First-principles data

Calculations on the reaction cyclo[CH2CH2CH2CH2CH]* → cyclo[CH2CH2CH2CHCH]* + H* on Ru(10-15) with rev-vdW-DF2 yield a r(C···H) of the scissile bond in the transition structure of 1.47 Å, a ν‡ (magnitude of the imaginary frequency, fixed slab) of 751 cm-1, a net atomic Bader charges summed over the adsorbate in the transition state of -0.23 e and a ΔE_ZPE‡ for the forward reaction of -0.09 eV.